Simulation summary

| crystal | symmetry | measured | functional | remark | formation energy [eV per atom] |
|---|---|---|---|---|---|
| Ca2PdSe | R-3m | - | PET-OMat-S (machine-learned potential) | - | -1.2 |
| Cs1 P1 Zn1 | P6$_{3}$/mmc, hexagonal | - | HSE06 hybrid DFT | - | -0.5 |
| Cl1 I2 Y1 | C2/m, monoclinic | - | PET-OMat-S+D3(BJ) (machine-learned potential) | - | -2.0 |
| N2 O1 Sn1 V4 | P-6m2, hexagonal | - | HSE06 hybrid DFT | doubtful: it includes the strain energy of another functional's geometry | -1.0 |
| Mg1 Rh1 Zn1 | Imma, orthorhombic | - | DFT-LDA | - | -0.4 |
| Nb1 O4 Tl3 | Imm2, orthorhombic | - | MACE-MPA-0 (machine-learned potential) | - | -1.7 |
| Al3 Ga1 P3 Sb1 | Pmm2, orthorhombic | - | DFT (PBEsol) | - | -0.4 |
| Ge3 Si1 Ti4 Zr4 | I4mm, tetragonal | - | PET-OMAD-S (machine-learned potential) | - | -0.8 |
| Ca1 Pd2 Sn1 | R-3m, rhombohedral | - | PET-MAD-S 1.6 (machine-learned potential) | - | -0.7 |
| Hf1 Hg1 Ti1 | P4/nmm, tetragonal | - | PET-OMAD-S (machine-learned potential) | - | -0.1 |
| Ga1 Ge1 Sb1 Se1 | P3m1, trigonal | - | HSE06+D3(BJ) | - | -0.2 |
| Sc4AsSbBi2 | P2/m | - | r²SCAN+SOC | doubtful: it includes the strain energy of another functional's geometry | -1.1 |
| Au3 Ba1 Ge1 | I4mm, tetragonal | - | TM | doubtful: the cell isn't fully relaxed | -0.4 |
| KCuTe | P63/mmc | - | rev-vdW-DF2 | - | -0.6 |
| calcite-type gallium borate | R-3c, rhombohedral | - | DFT (PBEsol) | - | -2.2 |
| Ag2 Ca1 Cl6 Ge1 | R3, rhombohedral | - | r2SCAN meta-GGA | - | -1.3 |
| Hg1 Mg4 Se2 Te3 | Imm2, orthorhombic | - | DFT (PBEsol) | - | -0.8 |
| In3 Nb1 | I4/mmm, tetragonal | - | DFT (PBEsol) | - | 0.0 |
| Ta4 W3 | I4/mmm, tetragonal | - | MACE-MPA-0 (machine-learned potential) | - | -0.1 |
| CaIrRuSn2 | I-4m2 | - | DFT-LDA | doubtful: it includes the strain energy of another functional's geometry | -0.3 |
| Mg1 Se2 Sn1 | P6$_{3}$mc, hexagonal | - | SevenNet-0 (machine-learned potential) | doubtful: it includes the strain energy of another functional's geometry | -0.8 |
| SnSi5 | Imm2 | - | PET-OMAD-S (machine-learned potential) | - | 0.1 |
| Al1 Ga1 Li2 Se4 | I-42m, tetragonal | - | r2SCAN meta-GGA | - | -1.1 |
| fluorite-type magnesium hydride | - | MgH2 (rutile type, P42/mnm): formation enthalpy -74.5 kJ/mol (298 K) | DFT-LDA | - | -0.2 |
| gallium phosphide | P6$_{3}$/mmc, hexagonal | GaP (zincblende, F-43m): formation enthalpy -100.2 kJ/mol (298 K) | RPA@r²SCAN | - | 0.0 |
| S1 Se4 Sn3 Te1 | Cm, monoclinic | - | rVV10 | - | -0.3 |
| Mg3 O4 Zn1 | P-43m, cubic | - | r2SCAN meta-GGA | - | -2.6 |
| AuSn | Pm-3m | AuSn (hexagonal, P63/mmc): formation enthalpy -30.5 kJ/mol, or -0.158 eV/atom (298 K) | AM05 | doubtful: it includes the strain energy of another functional's geometry | 0.0 |
| Au7 Pd2 | P-31m, trigonal | - | MS1 | - | -0.1 |
| TaTi2W3 | Amm2 | - | DFT-LDA | doubtful: it includes the strain energy of another functional's geometry | 0.0 |
| fergusonite LuNbO4 | C2/c | - | DFT (PBEsol) | - | -3.2 |
| Ag3SbTe4 | I-42m | - | optB88-vdW | - | 0.0 |